First-principles data

| compound | symmetry | functional | formation energy from the elements [eV/atom] |
|---|---|---|---|
| BeF6Ni | P-1, #2 | r2SCAN+rVV10 | -2.31 |